DFT results

a 3-atom Sn cluster on bare TiN(100) (lowest form found, unreacted with the surface) was studied in RPBE (remark: the same calculation in r2SCAN+rVV10 missed its lab check), where its per-atom dissociation energy of the supported cluster into isolated adatoms equals 0.34 eV, its E_detach (one atom to an isolated adatom) equals 0.51 eV and its mean adsorption energy per atom relative to free atoms (positive = exothermic) equals 2.44 eV. a supported Cu3 cluster on SiO2(101) in the α-cristobalite phase (NH2 density 4.9 nm⁻²) (lowest form found, unreacted with the surface) was studied in r²SCAN+rVV10 (remark: this method missed its lab check; may include a change of the surface itself; the surface is metastable, as it has a lower form), where its per-atom dissociation energy of the supported cluster into isolated adatoms equals 1.08 eV, its E_detach (one atom to an isolated adatom) equals 1.25 eV, its E/atom above the bulk metal equals 1.99 eV and its mean adsorption energy per atom relative to free atoms (positive = exothermic) equals 2.15 eV. Within GGA-PBEsol, a 3-atom Ru cluster on Si(100)-(2×1), with one NH2 and one H on each dimer, and every NH2 on the same side of the row (lowest form found, including any reaction with the surface) (remark: the same calculation in r2SCAN+rVV10 missed its lab check; may include a change of the surface itself; an atom lies within the surface; it reacts with the surface, and a lower structure may well be missing) is found to have a per-atom dissociation energy of the supported cluster into isolated adatoms of 0.45 eV, an E/atom above the bulk metal of 0.92 eV and a mean adsorption energy per atom relative to free atoms (positive = exothermic) of 6.85 eV. Within GGA-PBEsol, Ag_4 on Ru(0001)-(2×2)-O (0.25 ML, hcp sites) (lowest form found, unreacted with the surface) (remark: the same calculation in r2SCAN+rVV10 missed its lab check) is found to have a per-atom dissociation energy of the supported cluster into isolated adatoms of 0.16 eV, an E_detach (one atom to an isolated adatom) of 0.07 eV, an E/atom above the bulk metal of 0.41 eV, a mean adsorption energy per atom relative to free atoms (positive = exothermic) of 2.67 eV and an E_2 + E_2 − EN (adsorbed clusters, N the total number of atoms) of 0.32 eV. Within r²SCAN+rVV10, the clean Ta-terminated θ-TaN(0001) surface with an adsorbed Co_4 cluster (lowest form found, unreacted with the surface) (remark: this method missed its lab check; the program warned about an electronic state; the slab's magnetism may be an artefact; its magnetic state differs between methods) is found to have a per-atom dissociation energy of the supported cluster into isolated adatoms of 0.01 eV, an E_detach (one atom to an isolated adatom) of 0.12 eV, a mean adsorption energy per atom relative to free atoms (positive = exothermic) of 4.80 eV and an E_2 + E_2 − EN (adsorbed clusters, N the total number of atoms) of 0.23 eV. platinum cluster (n = 5) on a bare alpha-phase Al2O3(0001) substrate (lowest form found, unreacted with the surface) was studied in GGA-PBEsol (remark: the same calculation in r2SCAN+rVV10 missed its lab check), where its per-atom dissociation energy of the supported cluster into isolated adatoms equals 1.89 eV, its E_detach (one atom to an isolated adatom) equals 2.11 eV, its E/atom above the bulk metal equals 1.99 eV and its E_3 + E_2 − EN (adsorbed clusters, N the total number of atoms) equals 2.84 eV. Within GGA-PBEsol, Pd_6 cluster on monolayer MoS2 (lowest form found, unreacted with the surface) (remark: the same calculation in r2SCAN+rVV10 missed its lab check) is found to have a per-atom dissociation energy of the supported cluster into isolated adatoms of 0.26 eV, an E_detach (one atom to an isolated adatom) of 0.38 eV, an E/atom above the bulk metal of 1.40 eV, a mean adsorption energy per atom relative to free atoms (positive = exothermic) of 3.04 eV, an E_4 + E_2 − EN (adsorbed clusters, N the total number of atoms) of 0.58 eV and an E_3 + E_3 − EN (adsorbed clusters, N the total number of atoms) of 0.58 eV.